Within PBEsol+D3(BJ), Ag4Br2Cl3I3 in Cm, monoclinic (remark: doubtful: it includes the strain energy of another functional's geometry) is found to have an energy of mixing from Ag2BrCl3 and Ag2BrI3 in the Pm structure of -2.893 meV/atom.